compound & space group & system & theory & remark & substitution energy E_sub [eV] \\
\hline
AlCuSTe & I212121 & Sn_Al, 1 out of 8 & DFT (LDA) & doubtful: it includes the strain energy of another functional's geometry & 1.9 \\
Sc4GeTe3 & Cmmm & I_Te (site 2 of 2), 1 out of 12 & r²SCAN+SOC & doubtful: it includes the strain energy of another functional's geometry & 1.2 \\